Compound  System  Functional  Remark  Result
bcc Mo(110)/O/bcc Mo(110) junction with 7.1 O atoms per nm²  listed in order from bottom to top, close-packed rows aligned in plane  r²SCAN  this method missed its lab check; an idealized interface; a lower structure may exist  interface-stack work of separation, weakest plane 3.25 J/m^2
the bcc W(001) / 8.3 C atoms per nm² / bcc W(001) junction  listed from the bottom up, close-packed rows parallel  RPBE  the same calculation in r2SCAN missed its lab check; an idealized interface  interface-stack work of separation, weakest plane 4.07 J/m^2
asymmetric Σ11 (441)/($\bar{2}$$\bar{2}$5) [1$\bar{1}$0] tilt grain boundary in face-centered cubic copper  -  r²SCAN  not checked against measurements; a lower structure may exist; the work of separation may be too high; may not be converged; may depend on the cell's size  work of separation of the interface 3.01 J/m^2